C15H19IN2O4S2 in P1 | r²SCAN+rVV10 | ΔHf -0.23 eV atom⁻¹
tetragonal Sr₂AgZn₄Al₃ intermetallic in P4̄m2 | r²SCAN | ΔHf -0.25 eV atom⁻¹
tetragonal magnesium zinc manganese oxide Mg₆ZnMnO₈ in P4/mmm | r²SCAN+U | ΔHf -2.72 eV atom⁻¹
AcBeUN3 in P21/m | r²SCAN | ΔHf -1.41 eV atom⁻¹
orthorhombic FePSe in Pmn2₁ | r²SCAN | ΔHf -0.31 eV atom⁻¹
orthorhombic Sc₆Mn₂Zn intermetallic in Immm | r²SCAN | ΔHf -0.07 eV atom⁻¹
Eu4Pa3O12 in P1 | r²SCAN | ΔHf -3.71 eV atom⁻¹
monoclinic lithium lead uranium selenide Li₂Pb₃USe₆ in C2/m | r²SCAN+rVV10 | ΔHf -1.06 eV atom⁻¹
tetragonal V₃MnPd₁₂ intermetallic in P4/mmm | r²SCAN | ΔHf -0.30 eV atom⁻¹
L12 CdPt₃ | r²SCAN | ΔHf -0.24 eV atom⁻¹
tetragonal lithium lanthanum fluoride LiLaF₄ in I4₁/a | r²SCAN | ΔHf -4.02 eV atom⁻¹
orthorhombic cesium gold selenide CsAuSe in Cmcm | r²SCAN+rVV10 | ΔHf -0.86 eV atom⁻¹
tetragonal BaCu₂Ga₂ intermetallic in I4/mmm | r²SCAN | ΔHf -0.27 eV atom⁻¹
monoclinic zinc manganese telluride Zn₂MnTe₃ in Cc | r²SCAN+rVV10 | ΔHf -0.53 eV atom⁻¹
monoclinic Ce₄CNH₂ in P2/m | r²SCAN | ΔHf -0.76 eV atom⁻¹
Cr2PdAu6 in C2/m | r²SCAN | ΔHf -0.12 eV atom⁻¹
tetragonal MnPt₆In intermetallic in P4/mmm | r²SCAN | ΔHf -0.47 eV atom⁻¹
Na3Cr3NbS8 in R-3m | r²SCAN | ΔHf -1.22 eV atom⁻¹
monoclinic sodium neodymium terbium selenide Na₃Nd₂TbSe₆ in C2/m | r²SCAN+rVV10 | ΔHf -1.97 eV atom⁻¹
C16H20O2S in P-1 | r²SCAN+rVV10 | ΔHf -0.14 eV atom⁻¹
monoclinic cerium yttrium sulfide Ce₅YS₆ in C2/m | r²SCAN | ΔHf -2.33 eV atom⁻¹
La3YTi4O14 in R-3m | r²SCAN | ΔHf -3.59 eV atom⁻¹
(NO2)BiF6 in Cmmm | r²SCAN+rVV10 | ΔHf -1.49 eV atom⁻¹
rhombohedral sodium strontium beryllium fluoride Na₂SrBe₂F₈ in R3̄m | r²SCAN | ΔHf -3.55 eV atom⁻¹
monoclinic barium gadolinium cobalt oxide Ba₄GdCo₃O₁₂ in Cm | r²SCAN+U | ΔHf -2.24 eV atom⁻¹
CsCl-type TlBr in Pm3̄m | r²SCAN+rVV10 | ΔHf -0.95 eV atom⁻¹; vs experiment: formation enthalpy -173.2 kJ/mol (298.15 K)
orthorhombic MgHfPt₂ intermetallic in Cmcm | r²SCAN | ΔHf -1.04 eV atom⁻¹
orthorhombic Ba₄GeSiS₈ in Pmc2₁ | r²SCAN+rVV10 | ΔHf -1.82 eV atom⁻¹
cubic HfCo₄Au intermetallic in F4̄3m | r²SCAN | ΔHf -0.19 eV atom⁻¹
rhombohedral Sn₃WP₆O₂₄ in R3 | r²SCAN | ΔHf -2.24 eV atom⁻¹
rhombohedral cesium thallium bismuth bromide CsTl₂BiBr₆ in R3 | r²SCAN+rVV10 | ΔHf -1.09 eV atom⁻¹
alpha-LiVO₅P | r²SCAN+U | ΔHf -2.57 eV atom⁻¹